1. α-quartz SiO₂ in #154, O vacancy paired with a F-for-O substitution, charge 0, spin 1/2, about C1 symmetry, nucleus: O with 2 Si at 1.61 Å, 3.47 Å from the atom with the most spin: PBEsol on HSE06 geometries isotropic hyperfine interaction with the oxygen-17 nucleus -12.2 MHz, anisotropic part b of the ¹⁷O hyperfine interaction (A∥ = a_iso + 2b) -2.94 MHz, ¹⁷O quadrupole coupling constant -5.28 MHz, atomic spin population (Voronoi partitioning) 0.038 electrons
2. m-HfO₂, O vacancy paired with the Hf vacancy, charge -3, spin 1/2, on the O site with 3 Hf at a mean 2.08 Å, about C1 symmetry, nucleus: O with 2 Hf at 1.93 Å, 3.74 Å from the atom with the most spin: DD-PBE0 on HSE06 geometries isotropic hyperfine interaction with the oxygen-17 nucleus -5.60 MHz, anisotropic part b of the ¹⁷O hyperfine interaction (A∥ = a_iso + 2b) -1.23 MHz, ¹⁷O quadrupole coupling constant 1.59 MHz, atomic spin population (Voronoi partitioning) 0.025 electrons